With r²SCAN, we obtain for rhombohedral arsenic telluride (carriers: electrons, per-atom: 0.05) a r2SCAN superconducting transition temperature at a doping of 0.05 electrons per atom of 7.1 K, a superconducting critical temperature T_c at an electron doping of 0.05 per atom (anisotropic theory, r2SCAN) of 7.2 K, a λ (r2SCAN, electron doping of 0.05 e/atom) of 0.98 and an Allen-Dynes logarithmic average frequency ω_ln for n-type doping of 0.05 carriers per atom, calculated with r2SCAN of 8.9 meV.
Calculations on InGeSe [R3̄m] (carriers: electrons, per-atom: 0.05) with r²SCAN yield a r2SCAN superconducting transition temperature at a doping of 0.05 electrons per atom of 5.3 K, a superconducting critical temperature T_c at an electron doping of 0.05 per atom (anisotropic theory, r2SCAN) of 5.5 K, a λ (r2SCAN, electron doping of 0.05 e/atom) of 1.00 and an Allen-Dynes logarithmic average frequency ω_ln for n-type doping of 0.05 carriers per atom, calculated with r2SCAN of 6.7 meV.
Calculations on PtSn₂Se₆ [R3̄] (carriers: electrons, per-atom: 0.05) with r²SCAN yield a r2SCAN superconducting transition temperature at a doping of 0.05 electrons per atom of 0.0 K, a superconducting critical temperature T_c at an electron doping of 0.05 per atom (anisotropic theory, r2SCAN) of 0.0 K, a λ (r2SCAN, electron doping of 0.05 e/atom) of 0.31 and an Allen-Dynes logarithmic average frequency ω_ln for n-type doping of 0.05 carriers per atom, calculated with r2SCAN of 14.0 meV.
With r²SCAN, we obtain for aluminum monosulfide [R3m] (carriers: electrons, per-atom: 0.05) a r2SCAN superconducting transition temperature at a doping of 0.05 electrons per atom of 8.7 K, a superconducting critical temperature T_c at an electron doping of 0.05 per atom (anisotropic theory, r2SCAN) of 9.8 K, a λ (r2SCAN, electron doping of 0.05 e/atom) of 0.74 and an Allen-Dynes logarithmic average frequency ω_ln for n-type doping of 0.05 carriers per atom, calculated with r2SCAN of 20.6 meV.
Calculations on W₂MoSe₄S₂ [R3m] (carriers: electrons, per-atom: 0.05) with r²SCAN yield a r2SCAN superconducting transition temperature at a doping of 0.05 electrons per atom of 9.7 K, a superconducting critical temperature T_c at an electron doping of 0.05 per atom (anisotropic theory, r2SCAN) of 9.8 K, a λ (r2SCAN, electron doping of 0.05 e/atom) of 1.01 and an Allen-Dynes logarithmic average frequency ω_ln for n-type doping of 0.05 carriers per atom, calculated with r2SCAN of 11.9 meV.
With r²SCAN, we obtain for PdSnSe₄ [P2/c] (carriers: electrons, per-atom: 0.05) a r2SCAN superconducting transition temperature at a doping of 0.05 electrons per atom of 2.4 K, a superconducting critical temperature T_c at an electron doping of 0.05 per atom (anisotropic theory, r2SCAN) of 2.7 K, a λ (r2SCAN, electron doping of 0.05 e/atom) of 0.55 and an Allen-Dynes logarithmic average frequency ω_ln for n-type doping of 0.05 carriers per atom, calculated with r2SCAN of 13.0 meV.